bcc W Σ3 (111)[1-10] symmetric tilt grain boundary containing Co solute, substituting for W 2.0 Å from the boundary plane, one solute atom per 0.70 nm²
functional: r²SCAN
remark: this method missed its lab check
segregation energy from substitutional solution in bulk tungsten (negative when the solute is bound): -0.60 eV